{"compound": "P4/nmm ThOTe(001) on P63/mmc WSe2(0001)", "method": "r²SCAN+rVV10", "work per unit area to separate the interface into two free surfaces [J/m^2]": 0.288, "minimum atom–atom distance between film and substrate [angstrom]": 3.82, "interface dipole Δ [eV]": 0.0275}
{"compound": "Fm-3m TiN(100) deposited on I4/mmm Ba4As2O(001)", "method": "r²SCAN+rVV10 with HSE06 band edges", "remark": "this method failed a lab check: a barrier's change between two metals on one substrate", "Schottky barrier Φn [eV]": -0.188, "Schottky barrier Φp [eV]": 1.32}